| crystal | symmetry | system | theory | remark | result |
|---|---|---|---|---|---|
| gas-phase electron-impact dissociative ionization e + W(CO)5(NH3) → W(CO)4(NH3)⁺ + CO + 2e | - | - | PBE0-D3(BJ)//ωB97X-D3(BJ) | not checked against measurements | Eth (thermochemical, 0 K) 9.32 eV |
| P in place of one Ti atom 0.2 Å below the Si/Ti-terminated Ti5Si3(0001) surface | - | P relaxes off the site | r2SCAN+rVV10 on rescaled rev-vdW-DF2 geometries | the same calculation in rev-vdW-DF2 missed its lab check on pure metals; the slab may have a lower magnetic state | substitutional incorporation energy (P source: gaseous PH3 minus 3/2 H2, Ti sink: crystalline Ti) -0.43 eV; seg. energy (ref. like site at depth 5.1 Å, negative favors this site) -1.60 eV |
| gaseous CH2I | - | name: iodomethyl radical | ωB97X-D3(BJ) | - | C partial atomic charge (Hirshfeld) -0.14 e; per-atom H Hirshfeld charge 0.06 e; I partial atomic charge (Hirshfeld) 0.03 e; Hirshfeld spin population on the C atom 0.73; Hirshfeld spin density on each hydrogen atom 0.04; Hirshfeld spin population on the I atom 0.18 |
| NiSi | Pnma | free-standing 0.74 nm diameter [001] nanowire, 20 atoms per repeat, as Ni10Si10 | r²SCAN | partly reconstructed from the ideal cut | average bond length change upon relaxation from the ideal cut -1.8 %; maximum wire width measured from nucleus to nucleus 7.8 Å |
| aqueous oxidation of the Si-H bond of Si(AsH2)(SiH3)(OH)-H (a cluster model of silicon with arsenic) by peracetic acid | - | +3 explicit H2O, 1 M etchant, 1-step oxidation | LC-ωPBE-D3(BJ)/SMD//B3LYP-D4 | this method missed its lab check | Gibbs free energy of the reactant complex relative to the separated reactants at 25 °C 16.6 kJ mol⁻¹; Gibbs energy of the transition state relative to the separated reactants (Si-O forms, H-O forms, Si-H breaks, O-O breaks and H transfer, 25 °C) 131.5 kJ/mol; G(product complex) − G(separated reactants) at 25 °C -432.5 kJ mol⁻¹ |
| otherwise H-covered (11-20) surface of 4H-SiC | - | reaction SiH3* → SiH2* + H* (decomposition of an adsorbed fragment; the group's H moves to a surface C atom that is bonded to its site) at two bonded surface atoms (Si-SiH3 and bare C), surface supercell of 1.07 nm² | r2SCAN+rVV10 | this method missed its lab check on barriers | Ea 1.19 eV; reverse barrier 1.75 eV |
| lutetium monosilicide | Cmcm | - | RPBE + defect scattering theory | not checked against measurements; this defect holds the excess only above a site fraction of about 4e-10 at 400 °C | ρ0 per at.% of excess Si, dilute limit, excess accommodated by off-center Si_Lu antisites 41.8 uOhm cm |
| indium gallium oxide (amorphous, 1 In per 1 Ga) | - | O atom (bonded to 1 In and 3 Ga; 3.04 Å from the defect) at an O vacancy (charge 0; the missing O was bonded to 1 In and 2 Ga; nearest metals Ga at 1.7 Å, Ga at 1.7 Å, In at 2.5 Å, In at 2.9 Å and Ga at 3.2 Å) | HSE06 on r2SCAN geometries | such values missed their lab check; a learned potential made the glass | ¹⁷O quadrupolar coupling constant C_Q 3.85 MHz |
| the gas-phase reaction AsH2(NiPr2) → AsH2 + NiPr2 | - | - | ωB97M(2)//PBE0-D3(BJ) | not checked against measurements | DH_298 (bond dissociation enthalpy) 221.7 kJ mol⁻¹ |
| I in place of one Si atom in the top plane of the Si-terminated MnP-type RhSi(011) surface | - | b < a < c setting, I relaxes off-site | rev-vdW-DF2 | - | height of I relative to the top atomic plane of the clean surface 0.85 Å; deviation of the iodine atom from the regular lattice position 0.85 Å; nearest-neighbor I–Rh distance 2.74 Å; nearest-neighbor I–Si distance 3.08 Å; AIM atomic charge q_I -0.03 e; maximum host-atom displacement 0.08 Å |
| porous OSG (SiCOH) network of composition Si27C18O45H54 with three Si atoms for every two methyl groups | - | reaction Si-O + NH3 → Si-NH2 + H-O of one molecule with one Si-O bond, avg. over 3 typical bond sites | r2SCAN on r2SCAN+rVV10 geometries | the same calculation in r2SCAN+rVV10 missed its lab check on reaction energies; the glass is a bond-switching model | reaction energy relative to the gas-phase molecule and the pristine glass (negative = exothermic) 0.74 eV |
| TaN | Fm-3m | in shear on (110) along [1-10], other stresses relaxed | r²SCAN | in r2SCAN the structure is unstable, or nearly so, even before it's strained | length of the most stretched Ta–N bond at 0% shear strain 2.198 Å; length of the most stretched Ta–N bond at 1.4% shear strain 2.214 Å; length of the most stretched Ta–N bond at 3.5% shear strain 2.240 Å; length of the most stretched Ta–N bond at 7% shear strain 2.288 Å; length of the most stretched Ta–N bond at 10.5% shear strain 2.344 Å; length of the most stretched Ta–N bond at 12.2% shear strain 2.373 Å |